Simulation summary

We ran LDA on C₇H₉N (Fdd2, orthorhombic) (at 1 GPa) and found that its calculated minimum direct band gap is 3.783 eV.
We ran r²SCAN on Ba2IrAu (R3m) (-1.2% biaxial strain in the (0001) plane) and found that its V/N is 38 A^3/atom.